First-principles data

Formula; Space group; Method; Result
ScAlAs2; P3m1; PBE; "density 3.508 g/cm³; mean distance to the nearest neighbour 2.525 Å; lattice constant a 4.176 Å; lattice constant c 6.951 Å; mean distance from the Sc site to its 4 nearest neighbours 2.626 Å"
Li2TaSbO6; R3; PBE; "density 6.384 g/cm³; mean distance to the nearest neighbour 1.981 Å; lattice constant a 5.188 Å; lattice constant c 13.81 Å; mean distance from the Sb site to its 6 nearest neighbours 2.006 Å"
CeLiBi; F-43m; PBE; "density 7.419 g/cm³; mean distance to the nearest neighbour 2.958 Å; lattice constant a 6.831 Å; mean distance from the Li site to its 8 nearest neighbours 2.958 Å"
La3Y3TaNbS14; P1; PBEsol; "density 4.705 g/cm³; mean distance to the nearest neighbour 2.532 Å; lattice constant a 7.719 Å; lattice constant b 7.741 Å; lattice constant c 8.937 Å; mean distance from the S site to its first shell of neighbours 2.631 Å"
VReS2Se2; P3m1; PBE+D3(BJ); "density 7.291 g/cm³; mean distance to the nearest neighbour 2.420 Å; lattice constant a 3.177 Å; lattice constant c 23.93 Å; mean distance from the V site to its 6 nearest neighbours 2.373 Å"
LiVNBr; P-6m2; PBE+D3(BJ); "density 5.083 g/cm³; mean distance to the nearest neighbour 2.194 Å; lattice constant a 3.017 Å; lattice constant c 12.58 Å; mean distance from the Br site to its 3 nearest neighbours 2.520 Å"
InGa3Al3As7; Cm; PBEsol; "density 4.686 g/cm³; mean distance to the nearest neighbour 2.464 Å; lattice constant a 13.43 Å; lattice constant b 4.052 Å; lattice constant c 12.16 Å; β of the conventional cell 95.78 °"
Fe3Pd5; Pmm2; PBE; "density 10.14 g/cm³; mean distance to the nearest neighbour 2.647 Å; lattice constant a 2.754 Å; lattice constant b 7.468 Å; lattice constant c 5.573 Å; mean distance from the Pd site to its 12 nearest neighbours 2.744 Å"
NiCrO3; R3; PBE; "density 5.556 g/cm³; mean distance to the nearest neighbour 1.933 Å; lattice constant a 4.934 Å; lattice constant c 13.50 Å; mean distance from the Ni site to its 6 nearest neighbours 2.004 Å"
InB3N4; Pmm2; PBE+D3(BJ); "density 3.700 g/cm³; mean distance to the nearest neighbour 1.509 Å; lattice constant a 2.670 Å; lattice constant b 6.519 Å; lattice constant c 5.242 Å; mean distance from the In site to its 3 nearest neighbours 1.913 Å"
LuIn2Ge; P4/mmm; PBEsol; "density 9.180 g/cm³; mean distance to the nearest neighbour 3.008 Å; lattice constant a 4.254 Å; lattice constant c 4.770 Å; mean distance from the Ge site to its 12 nearest neighbours 3.133 Å"
AgAsSe2; P3m1; PBE; "density 5.081 g/cm³; mean distance to the nearest neighbour 2.517 Å; lattice constant a 4.527 Å; lattice constant c 6.274 Å; mean distance from the As site to its 4 nearest neighbours 2.593 Å"